DFT results

Calculations on ZrGeSi4N8 [Pm] (+1% uniaxial strain along [001]) with GFN1-xTB (tight binding) yield a strain energy per atom of 0.464 meV atom⁻¹ and a uniaxial tensile stress (negative in compression) of 1.263 GPa.
With PET-MAD-S 1.6 (machine-learned potential), we obtain for T-La2CuO4 [I4/mmm] (+3.6% (110) biaxial strain) a strain energy per atom of 24.34 meV atom⁻¹ and a mean biaxial stress (tension positive) of 7.702 GPa.
With MACE-MPA-0 (machine-learned potential), we obtain for ordered GaP0.5As0.5 [P-4m2] (+0.5% (100) biaxial strain) a strain energy per atom of 0.494 meV atom⁻¹ and a mean biaxial stress (tension positive) of 0.711 GPa.
Calculations on SnGe4Si [Imm2] (+1% (001) biaxial strain) with DFT-PBEsol (remark: doubtful) yield a strain energy per atom of 1.533 meV atom⁻¹.
Calculations on ordered Ge0.25Si0.75 [Pm] (ε_biax = -4.5% in the (001) plane, all other strains zero) with GFN1-xTB (tight binding) yield a strain energy per atom of 65.25 meV atom⁻¹ and a mean biaxial stress (tension positive) of -11.40 GPa.
With PET-MAD-S 1.6 (machine-learned potential), we obtain for Si2CGe [Pm] (-2.25% biaxial strain in the (001) plane, other dimensions held) a strain energy per atom of 15.38 meV atom⁻¹ and a mean biaxial stress (tension positive) of -7.705 GPa.
With DFT-PBE, we obtain for a nanosheet of GeBi2Te4 (-1% equibiaxial in-plane strain) a strain energy per atom of 1.665 meV atom⁻¹ and a mean in-plane 2D stress (positive = tensile) of -1.057 N/m.
Calculations on Hg7SeSTe5 [Cm] (-0.75% (001) biaxial strain) with Stillinger-Weber (force field) yield a strain energy per atom of 0.777 meV atom⁻¹ and a mean biaxial stress (tension positive) of -0.531 GPa.
Calculations on B2 MgTl (+1.5% (001) biaxial strain) with PET-MAD-S 1.6 (machine-learned potential) yield a strain energy per atom of 0.686 meV atom⁻¹ and a mean biaxial stress (tension positive) of 0.302 GPa.
Calculations on WO3 [Cmcm] ([001] axis strained by +3.6%, remaining dimensions unchanged) with DFT-PBE yield a strain energy per atom of 22.67 meV atom⁻¹ and a uniaxial tensile stress (negative in compression) of 14.21 GPa.
Calculations on BaPbHf2O6 [P4/mmm] (+1.5% biaxial strain in the (110) plane) with MACE-MPA-0 (machine-learned potential) yield a strain energy per atom of 6.156 meV atom⁻¹ and a mean biaxial stress (tension positive) of 4.387 GPa.
With DFT-PBEsol, we obtain for hexagonal La2O3 (-0.8% (0001) biaxial strain) a strain energy per atom of 1.615 meV atom⁻¹ and a mean biaxial stress (tension positive) of -1.950 GPa.
Calculations on W2MoSi6 [C222] (+1% biaxial strain in the (001) plane) with DFT-PBE yield a strain energy per atom of 3.450 meV atom⁻¹ and a mean biaxial stress (tension positive) of 3.896 GPa.
Calculations on AlTaO4 [C2/m] (+4.5% [010] uniaxial strain) with DFT-PBE yield a strain energy per atom of 19.28 meV atom⁻¹ and a uniaxial tensile stress (negative in compression) of 11.30 GPa.
Calculations on Cs2LaTa2O8 [P4/mmm] (+0.8% [100] uniaxial strain) with DFT-PBE yield a strain energy per atom of 0.562 meV atom⁻¹ and a uniaxial tensile stress (negative in compression) of 1.371 GPa.
With DFT-PBEsol, we obtain for Sr2ZnN2 [I4/mmm] (+2% biaxial strain in the (100) plane, other dimensions held) a strain energy per atom of 8.418 meV atom⁻¹ and a mean biaxial stress (tension positive) of 3.580 GPa.
Calculations on TiNb2TaC4 [P2/m] (-0.8% (010) biaxial strain) with PET-MAD-S 1.6 (machine-learned potential) yield a strain energy per atom of 2.167 meV atom⁻¹ and a mean biaxial stress (tension positive) of -4.059 GPa.
With MACE-MPA-0 (machine-learned potential), we obtain for SrIn2P2 [P63/mmc] (+1.5% [0001] uniaxial strain) a strain energy per atom of 1.505 meV atom⁻¹ and a uniaxial tensile stress (negative in compression) of 1.201 GPa.
Calculations on InGa2N3 [Cmc21] (-1% [100] uniaxial strain) with GFN1-xTB (tight binding) yield a strain energy per atom of 0.546 meV atom⁻¹ and a uniaxial tensile stress (negative in compression) of -1.240 GPa.
Calculations on LaYO3 [P3m1] (-1% [0001] uniaxial strain) with MACE-MPA-0 (machine-learned potential) yield a strain energy per atom of 0.460 meV atom⁻¹ and a uniaxial tensile stress (negative in compression) of -0.966 GPa.
With GFN1-xTB (tight binding), we obtain for ordered Ga0.5Al0.5As [R3m] (-2.4% (0001) biaxial strain) a strain energy per atom of 11.08 meV atom⁻¹ and a mean biaxial stress (tension positive) of -3.346 GPa.
Calculations on MgZnSn2O6 [R3] (+1.5% (0001) biaxial strain) with DFT-PBEsol yield a strain energy per atom of 5.472 meV atom⁻¹ and a mean biaxial stress (tension positive) of 5.083 GPa.
With PBEsol+D3(BJ), we obtain for ordered In0.5Ga0.5Se [R3m] (-0.8% (0001) biaxial strain) a strain energy per atom of 1.162 meV atom⁻¹ and a mean biaxial stress (tension positive) of -0.823 GPa.
Calculations on Pb3Si5 [Pmm2] (-0.5% [100] uniaxial strain) with MACE-MPA-0 (machine-learned potential) yield a strain energy per atom of 0.085 meV atom⁻¹ and a uniaxial tensile stress (negative in compression) of -0.205 GPa.
Calculations on TaNbO5 [Pm] (+2% (001) biaxial strain) with PET-OMat-S (machine-learned potential) yield a strain energy per atom of 15.25 meV atom⁻¹ and a mean biaxial stress (tension positive) of 8.371 GPa.
With DFT-PBEsol, we obtain for Li6S2HI [C2] (+3% biaxial strain in the (001) plane, other dimensions held) (remark: doubtful) a strain energy per atom of 6.148 meV atom⁻¹.
With PET-OMAD-S (machine-learned potential), we obtain for a nanosheet of ordered W0.5Mo0.5O3 (uniaxial strain of -2% in the sheet plane, transverse to the shortest primitive vector) (remark: doubtful) a strain energy per atom of 5.053 meV atom⁻¹ and a uniaxial stress as force per unit width (positive for tension) of -5.194 N/m.
Calculations on BaSrHf2O6 [P4/mmm] (-2% (001) biaxial strain) with PET-OMAD-S (machine-learned potential) yield a strain energy per atom of 14.28 meV atom⁻¹ and a mean biaxial stress (tension positive) of -8.543 GPa.
Calculations on Li2TaSbO6 [R3] (+3% shear strain between [0001] and [11-20]) with MACE-MPA-0 (machine-learned potential) yield a strain energy per atom of 3.332 meV atom⁻¹ and a τ_shear of 3.284 GPa.
Calculations on ordered MoAs0.75P0.25 [C2] (+0.5% (100) biaxial strain) with PET-OMat-S (machine-learned potential) yield a strain energy per atom of 0.873 meV atom⁻¹ and a mean biaxial stress (tension positive) of 1.775 GPa.
With DFT (LDA), we obtain for tetragonal BaTiO3 (+3% (110) biaxial strain) a strain energy per atom of 21.18 meV atom⁻¹ and a mean biaxial stress (tension positive) of 8.524 GPa.
With GFN1-xTB (tight binding), we obtain for ordered AlP0.5As0.5 [P-4m2] (+2.4% (001) biaxial strain) a strain energy per atom of 6.710 meV atom⁻¹ and a mean biaxial stress (tension positive) of 2.011 GPa.